DFT results

r²SCAN+rVV10 run on AuSe3SrY in Cmcm, No. 63 finished: B/G ratio = 2.94, longitudinal speed of sound = 3.44 km s⁻¹, speed of sound (transverse waves) = 1.66 km s⁻¹, average speed of sound = 1.87 km s⁻¹, T_Debye = 190 K, glass limit of κ_lat = 0.44 W/mK
DFT (r2SCAN) run on Au6CrPd in P4/mmm, No. 123 (remark: metallic, and in good metals electrons carry most of the heat) finished: B/G ratio = 5.66, longitudinal speed of sound = 3.34 km s⁻¹, speed of sound (transverse waves) = 1.26 km s⁻¹, average speed of sound = 1.43 km s⁻¹, T_Debye = 166 K, glass limit of κ_lat = 0.49 W/mK
DFT (r2SCAN) run on YPtGa in Pnma (remark: metallic, and in good metals electrons carry most of the heat) finished: B/G ratio = 3.62, longitudinal speed of sound = 4.08 km s⁻¹, speed of sound (transverse waves) = 1.83 km s⁻¹, average speed of sound = 2.07 km s⁻¹, T_Debye = 229 K, glass limit of κ_lat = 0.60 W/mK
DFT (r2SCAN) run on BH6N2Na in P2_1/c, No. 14 finished: B/G ratio = 2.25, longitudinal speed of sound = 4.67 km s⁻¹, speed of sound (transverse waves) = 2.47 km s⁻¹, average speed of sound = 2.76 km s⁻¹, T_Debye = 396 K, glass limit of κ_lat = 1.2 W/mK
DFT (r2SCAN) run on CoGa8Zr2 in P4/mmm, No. 123 (remark: metallic, and in good metals electrons carry most of the heat) finished: B/G ratio = 2.14, longitudinal speed of sound = 4.96 km s⁻¹, speed of sound (transverse waves) = 2.66 km s⁻¹, average speed of sound = 2.97 km s⁻¹, T_Debye = 349 K, glass limit of κ_lat = 0.89 W/mK
DFT (r2SCAN) run on Cl3Nd3O6U in P6_3/m, No. 176 finished: B/G ratio = 1.99, longitudinal speed of sound = 4.73 km s⁻¹, speed of sound (transverse waves) = 2.59 km s⁻¹, average speed of sound = 2.89 km s⁻¹, T_Debye = 339 K, glass limit of κ_lat = 0.85 W/mK
DFT (r2SCAN) run on Cr2Si2Y in I4/mmm, No. 139 (remark: metallic, and in good metals electrons carry most of the heat) finished: B/G ratio = 1.43, longitudinal speed of sound = 6.32 km s⁻¹, speed of sound (transverse waves) = 3.80 km s⁻¹, average speed of sound = 4.21 km s⁻¹, T_Debye = 487 K, glass limit of κ_lat = 1.2 W/mK
DFT (r2SCAN) run on Ni6SbV in P4/mmm, No. 123 (remark: metallic, and in good metals electrons carry most of the heat) finished: B/G ratio = 2.47, longitudinal speed of sound = 5.84 km s⁻¹, speed of sound (transverse waves) = 2.99 km s⁻¹, average speed of sound = 3.35 km s⁻¹, T_Debye = 439 K, glass limit of κ_lat = 1.3 W/mK
DFT (r2SCAN) run on B7Cl7Pr8 in P-1, No. 2 (remark: metallic, and in good metals electrons carry most of the heat) finished: B/G ratio = 1.54, longitudinal speed of sound = 4.39 km s⁻¹, speed of sound (transverse waves) = 2.59 km s⁻¹, average speed of sound = 2.87 km s⁻¹, T_Debye = 311 K, glass limit of κ_lat = 0.70 W/mK
DFT (r2SCAN) run on Cu3In3O8 in P21/c finished: B/G ratio = 2.62, longitudinal speed of sound = 5.83 km s⁻¹, speed of sound (transverse waves) = 2.94 km s⁻¹, average speed of sound = 3.29 km s⁻¹, T_Debye = 427 K, glass limit of κ_lat = 1.2 W/mK
r²SCAN+rVV10 run on C9H11NOS in P-1 finished: B/G ratio = 2.13, longitudinal speed of sound = 3.61 km s⁻¹, speed of sound (transverse waves) = 1.94 km s⁻¹, average speed of sound = 2.17 km s⁻¹, T_Debye = 307 K, glass limit of κ_lat = 0.94 W/mK
r²SCAN+rVV10 run on C8H20N2O4 in P-1 finished: B/G ratio = 2.60, longitudinal speed of sound = 4.14 km s⁻¹, speed of sound (transverse waves) = 2.09 km s⁻¹, average speed of sound = 2.34 km s⁻¹, T_Debye = 349 K, glass limit of κ_lat = 1.2 W/mK